First-principles data

EV93 gives the (100) face of ZrPd5Ag2 (I4/mmm) (film 8.1 angstroms in thickness) a theoretical band gap of 0.0 eV.

r²SCAN+D3(BJ) gives the (10-10) face of Hf3IrAl3Si2 (P-62m) (film 17.0 angstroms in thickness) a surface energy per unit area of 1.9 J m⁻².

AM05 predicts that a neutral germanium vacancy defect (Vac_Ge) (5-fold site) in Ca2Pt4CuGe3 (P-4m2) (30-atom simulation cell) has a density of electronic states g(E) within roughly 0.4 eV on either side of the Fermi level of 0.481 states/eV per atom.

DFT-PBEsol gives a neutral hydrogen interstitial defect (H_i) in Fe3Sn7 (Im-3m) (40-atom supercell, Fe-rich conditions) a formation energy of 0.1 eV.